DFT results

| Formula | Space group | Theory | Result |
|---|---|---|---|
| HfSnS3Se | Pm, #6 | SCAN | theoretical smallest valence-to-conduction band gap at the same k-point 1.112 eV |
| Ga2Ge2O7 | C2/m, #12 | hybrid DFT (HSE06) | ⟨d_NN⟩ (Ga site, 6-fold coordination) 2.016 angstrom |